First-principles data

r2SCAN meta-GGA predicts that monoclinic LiLa2RuO6 in P2_1/c, No. 14 has a net magnetic moment μ of 0.0 Bohr magnetons per atom.

HSE06 hybrid DFT gives monoclinic MgZn4O5 in Cm, No. 8 a net magnetic moment μ of 0.0 Bohr magnetons per atom.

r2SCAN meta-GGA predicts that tetragonal Zr5In4Al in P4/m, No. 83 has a net magnetic moment μ of 0.0 Bohr magnetons per atom.

r2SCAN meta-GGA gives orthorhombic Ho4C2As in Cmcm, No. 63 (remark: 4f moments left out; the magnetic order is undecided) a net magnetic moment μ of 0.1 Bohr magnetons per atom.

r2SCAN meta-GGA gives monoclinic ScNi3Zn9 in C2/m, No. 12 a net magnetic moment μ of 0.0 Bohr magnetons per atom.

r2SCAN meta-GGA gives jadeite (NaAlSi2O6) in C2/c, No. 15 a net magnetic moment μ of 0.0 Bohr magnetons per atom.

r2SCAN meta-GGA predicts that tetragonal FeGaAl in I4mm, No. 107 has a net magnetic moment μ of 0.0 Bohr magnetons per atom.

r2SCAN+rVV10 gives K5Bi2Sb2 in C2/m a net magnetic moment μ of 0.0 Bohr magnetons per atom.

rev-vdW-DF2 gives orthorhombic Tl2HgSe2 in Pbam, No. 55 a net magnetic moment μ of 0.0 Bohr magnetons per atom.

rev-vdW-DF2 gives NaZnAs in P4/nmm a net magnetic moment μ of 0.0 Bohr magnetons per atom.

r2SCAN+rVV10 predicts that orthorhombic LaBiTe in Pnma, No. 62 has a net magnetic moment μ of 0.0 Bohr magnetons per atom.

r2SCAN meta-GGA gives orthorhombic Mn3Ga2Al in Cmmm, No. 65 a net magnetic moment μ of 0.0 Bohr magnetons per atom.

r2SCAN+U predicts that monoclinic Zn2NiSeO6 in C2/c, No. 15 (remark: the magnetic order is undecided) has a net magnetic moment μ of 0.2 Bohr magnetons per atom.

r2SCAN+rVV10 predicts that orthorhombic AgCdVO4 in Pnma, No. 62 has a net magnetic moment μ of 0.0 Bohr magnetons per atom.

r2SCAN meta-GGA predicts that orthorhombic Y2NiGe6 in Cmce, No. 64 has a net magnetic moment μ of 0.0 Bohr magnetons per atom.

optB86b-vdW gives 1T-TiSe2 in P-3m1 a net magnetic moment μ of 0.0 Bohr magnetons per atom.

vdW-DF3-opt2 predicts that orthorhombic ZrSnTe4 in Cmc2_1, No. 36 has a net magnetic moment μ of 0.0 Bohr magnetons per atom.

r2SCANh gives BaBiO2(NO3) in Cm a net magnetic moment μ of 0.0 Bohr magnetons per atom.

r2SCAN+rVV10 predicts that RbTbZnTe3 in Cmcm (remark: 4f moments left out) has a net magnetic moment μ of 0.0 Bohr magnetons per atom.

r2SCAN+D4 predicts that monoclinic Ga2Se5 in C2/m, No. 12 has a net magnetic moment μ of 0.0 Bohr magnetons per atom.

r2SCAN meta-GGA gives orthorhombic Mg2Rh3Al in Cmmm, No. 65 a net magnetic moment μ of 0.0 Bohr magnetons per atom.

r2SCAN meta-GGA predicts that trigonal MgZn2P2 in P-3m1, No. 164 has a net magnetic moment μ of 0.0 Bohr magnetons per atom.

r2SCAN meta-GGA gives tetragonal FeIr8 in I4/mmm, No. 139 a net magnetic moment μ of 0.2 Bohr magnetons per atom.

HSE06+D3 predicts that RbSbBrF3 in P-1 has a net magnetic moment μ of 0.0 Bohr magnetons per atom.

r2SCAN+rVV10 gives monoclinic Cu2ZnSnTe3S in Cm, No. 8 a net magnetic moment μ of 0.0 Bohr magnetons per atom.

HSE06+D3 predicts that tetragonal CdBe4Te5 in I-4m2, No. 119 has a net magnetic moment μ of 0.0 Bohr magnetons per atom.

r2SCAN+rVV10 predicts that trigonal BiPd2Te3 in P-3m1, No. 164 has a net magnetic moment μ of 0.0 Bohr magnetons per atom.

r2SCAN meta-GGA predicts that rhombohedral Ti4Rh3 in R-3, No. 148 has a net magnetic moment μ of 0.0 Bohr magnetons per atom.

r2SCAN+rVV10 gives Li2BeSiS4 in I-4 a net magnetic moment μ of 0.0 Bohr magnetons per atom.

r2SCANh gives monoclinic Cd2Sn2As3P in C2, No. 5 a net magnetic moment μ of 0.0 Bohr magnetons per atom.

HSE06 hybrid DFT predicts that monoclinic Bi3ScS6 in P2_1/m, No. 11 has a net magnetic moment μ of 0.0 Bohr magnetons per atom.

r2SCAN+rVV10 gives hexagonal Al2TeSe in P-6m2, No. 187 a net magnetic moment μ of 0.0 Bohr magnetons per atom.